Calculated properties

rigid-ion Morse (force field) gives Ti2SrBaO6 in P4/mmm, tetragonal (+0.75% uniaxial strain along [001]) a lowest q = 0 optical phonon frequency ν_opt (minus sign if imaginary) of 117.0 1/cm.
PBEsol predicts that GaAl3O6 in R-3, rhombohedral (+2% biaxial strain in the (0001) plane, other dimensions held) has an electron effective mass of 0.35 m_0.
LDA (VWN) predicts that AgNiCo2 in I4/mmm, tetragonal has a density of electronic states g(E) within roughly 0.2 eV on either side of the Fermi level of 1.338 states/eV per atom, a mean carrier speed at the Fermi energy of 2.501 10⁵ m/s, a spin polarization near the Fermi level of -77.00 % and a largest atomic spin magnetic moment of 1.683 μ_B.
PBE+D3+SOC gives Cu3CsS2 in P-3m1, trigonal (-4.5% uniaxial strain along [1-100]) a reciprocal of the direction-averaged inverse hole effective mass of 0.705 m_0.